Calculated properties

crystal, symmetry, functional, result, experimental value
In5SnSb3Te, "P1, #1", r2SCAN+rVV10, density 5.60 g/cm³; energy above competing phases 10 meV/atom; cohesive energy 2.96 eV/atom, -
Cs2AgNbTe4, "Fddd, #70", r2SCAN+rVV10, density 5.03 g/cm³; energy above competing phases -16 meV/atom; cohesive energy 3.49 eV/atom, -
La4BrCl3, "I4/mmm, #139", r2SCAN+rVV10, density 6.05 g/cm³; cohesive energy 4.55 eV/atom; states at Fermi level 0.657 per eV per atom, -
Mn2Co3Si, "P63/mmc, #194", r2SCAN meta-GGA, density 7.16 g/cm³; energy above competing phases 120 meV/atom; cohesive energy 4.49 eV/atom; states at Fermi level 0.56 per eV per atom, -
Pu2O2Te, I4/mmm, r2SCAN meta-GGA, density 10.58 g/cm³; energy above competing phases -72 meV/atom; cohesive energy 5.81 eV/atom; states at Fermi level 0.46 per eV per atom, -
HfTaGe, "I4/mmm, #139", r2SCAN+rVV10, density 13.24 g/cm³; energy above competing phases 10 meV/atom; cohesive energy 7.02 eV/atom; states at Fermi level 0.38 per eV per atom, -
SrPbS2, R-3m, r2SCAN meta-GGA, density 5.46 g/cm³; energy above competing phases 24 meV/atom; cohesive energy 4.18 eV/atom, -
Ba5Ti2N6, P-1, r2SCAN meta-GGA, density 5.50 g/cm³; energy above competing phases -51 meV/atom; cohesive energy 4.94 eV/atom, -
Sb(N3)3, "P-1, #2", r2SCAN+rVV10, density 2.92 g/cm³; energy above competing phases 606 meV/atom; cohesive energy 4.02 eV/atom, -
RbSbTe2, "R-3m, #166", r2SCAN+rVV10, density 5.21 g/cm³; energy above competing phases -4 meV/atom; cohesive energy 2.76 eV/atom, -
Al2CS, R-3m, r2SCAN meta-GGA, density 2.56 g/cm³; energy above competing phases -31 meV/atom; cohesive energy 5.16 eV/atom, -
Pr2Cu2Cd, C2/m, r2SCAN meta-GGA, density 7.39 g/cm³; energy above competing phases 3 meV/atom; states at Fermi level 0.80 per eV per atom, -
La12Ni6Pb, "Im-3, #204", r2SCAN meta-GGA, density 6.85 g/cm³; energy above competing phases -9 meV/atom; cohesive energy 4.41 eV/atom; states at Fermi level 1.11 per eV per atom, -
NiRu5, "Amm2, #38", r2SCAN meta-GGA, density 11.95 g/cm³; energy above competing phases 62 meV/atom; cohesive energy 5.95 eV/atom; states at Fermi level 0.85 per eV per atom, -
WMo2NiB3, "Cmcm, #63", r2SCAN meta-GGA, density 10.80 g/cm³; energy above competing phases 1 meV/atom; cohesive energy 6.54 eV/atom; states at Fermi level 0.33 per eV per atom, -
TaSi2, "I4/mmm, #139", r2SCAN meta-GGA, density 9.05 g/cm³; cohesive energy 6.14 eV/atom; states at Fermi level 0.259 per eV per atom, TaSi2 (P6222): density = 9.2 g/cm³
Bi2SbTe3, "P-3m1, #164", r2SCAN+rVV10, density 7.44 g/cm³; energy above competing phases 8 meV/atom; cohesive energy 2.76 eV/atom; states at Fermi level 0.02 per eV per atom, -
MgZr3N, "Pm-3m, #221", r2SCAN meta-GGA, density 5.62 g/cm³; energy above competing phases 34 meV/atom; cohesive energy 5.52 eV/atom; states at Fermi level 0.46 per eV per atom, -
NaTaO3, "C2/m, #12", r2SCAN+rVV10, density 6.11 g/cm³; energy above competing phases 82 meV/atom; cohesive energy 6.44 eV/atom, NaTaO3 (Pnma): density = 7.127 g/cm³ (single crystal)
Tm2TeS2, "Immm, #71", r2SCAN+rVV10, density 6.22 g/cm³; energy above competing phases 1 meV/atom, -
Bi15Mg32SbO72, "P3, #143", r2SCAN meta-GGA, density 6.28 g/cm³; energy above competing phases 1 meV/atom; cohesive energy 4.52 eV/atom, -
Ni7AlS16, R-3, r2SCAN meta-GGA, density 4.24 g/cm³; energy above competing phases 45 meV/atom; cohesive energy 3.94 eV/atom, -
TiCoPt2, "P4/mmm, #123", r2SCAN meta-GGA, density 14.71 g/cm³; energy above competing phases -21 meV/atom; cohesive energy 5.95 eV/atom; states at Fermi level 0.25 per eV per atom, -
Ti5Si2Sb, "I4/mcm, #140", DFT (PBEsol), density 5.38 g/cm³; energy above competing phases 10 meV/atom; states at Fermi level 0.95 per eV per atom, -